optPBE-vdW run on Ti10NiSnSb4 (C2), neutral antisite Ti on the Sb sublattice, 32-atom host supercell finished: density of states within about 0.4 eV of the Fermi level = 1.132 states/eV per atom
GGA-PBEsol run on ordered In0.25Al0.75As0.75Sb0.25 (R3m) finished: hole mass (harmonic mean over directions) = 0.162 m_e, shear modulus (Hill average) = 32.42 GPa, Young's modulus (Hill average) = 82.83 GPa, elastic constant C11 = 110.7 GPa, elastic constant C12 = 39.63 GPa
GGA-PBEsol run on Hf3CoGe2(100) surface (Pnma), 5.3-Å-thick slab finished: work function = 4.2 eV
r²SCAN run on V11Mo(001) surface (Immm), 6.3-Å-thick slab finished: work function = 4.9 eV